According to RPBE, Ti at the coincidence interface of Mo(001) with TiN(001) (one solute atom per 0.79 nm², matched at 8:9 surface cells, rotated by 45°, TiN strained by -0.7% and -0.7%) (remark: the same calculation in r2SCAN missed its lab check; an idealized interface, with no sites tried inside the TiN) has a Rice-Wang change in the work of separation per solute atom (negative if embrittling) (solute on the Mo fracture surface) of 0.00 eV.
According to r2SCAN meta-GGA, Ir-site Si at the [11̄0] symmetric tilt Σ3 (112) grain boundary in CsCl-type IrAl (areal solute density 1/0.88 nm⁻²) (remark: not checked against measurements) has a Rice-Wang change in the work of separation per solute atom (negative if embrittling) (solute at its most stable site on either fracture surface) of -3.45 eV, a change in the work of separation per area (solute at its most stable site on either fracture surface) of -0.63 J/m² and a free-surface segregation energy from a substitutional site in bulk IrAl (negative if bound) (solute at its most stable site on either fracture surface) of -4.60 eV.